Al8IrNi2PtRh4 (Imm2), [001] axis strained uniaxially by -1.5%
functional: PBEsol
density of states within about 0.4 eV of the Fermi level: 0.475 states/eV per atom
energy relative to the unstrained cell: 2.179 meV/atom
uniaxial stress, positive in tension: -3.398 GPa

AlAsGa5P5 (P3m1)
functional: LDA
remark: doubtful
mean electron effective mass: 0.16 m_e

Co5MoPtTi (Pmm2)
functional: PBEsol
formation energy: -0.28 eV/atom

ordered Cd0.25Hg0.75S (P-43m), -1.5% isotropic strain within the (110) plane
functional: MACE-MPA-0+D3(BJ) (machine-learned potential)
energy relative to the unstrained cell: 2.718 meV/atom
mean in-plane stress, positive in tension: -1.110 GPa

Co3FeSc2 (R-3m)
functional: r2SCAN
net magnetic moment: 0.84 μB/atom

InLiSi (F-43m)
functional: optB88-vdW
volume: 20.9 Å³/atom

Fe4MnNi3 (Pmmm)
functional: HSE06
remark: doubtful: it relaxed to a cell whose proportions differ from the given one's by over 8%
formation energy: -0.10 eV/atom

Ta5Ti3 (Im-3m), at the lattice parameters of Ta5W3
functional: HSE06
lowest optical phonon at the zone centre (negative if imaginary): -114.6 cm⁻¹

Ga2InRh8Ti2Zn3 (I4/mmm)
functional: mBEEF
density of states within about 0.4 eV of the Fermi level: 0.234 states/eV per atom

Cu3Ta (Fm-3m)
functional: PET-OMAD-S (machine-learned potential)
shear modulus (Hill average): 35.02 GPa
Young's modulus (Hill average): 98.52 GPa
elastic constant C11: 269.2 GPa
elastic constant C12: 86.25 GPa
elastic constant C13: 172.3 GPa
elastic constant C33: 184.8 GPa

C4H8N10O8 (P-1)
functional: rVV10
lowest optical phonon at the zone centre (negative if imaginary): 49.54 cm⁻¹

Co3Rh5 (P4/mmm)
functional: PBEsol
density: 11.57 g/cm³
mean distance to the nearest neighbour: 2.547 Å
lattice constant a: 2.630 Å
lattice constant c: 14.34 Å
mean distance from the Rh site to its 12 nearest neighbours: 2.612 Å